Calculated properties

We ran LDA on MgTiO$_{3}$ [P4mm] (remark: doubtful) and found that its hole mass (harmonic mean over directions) is 1.532 m_e. When Sr$_{2}$HfSnO$_{6}$ [C2/m] is calculated with GGA-PBEsol, the hole mass (harmonic mean over directions) is 1.986 m_e.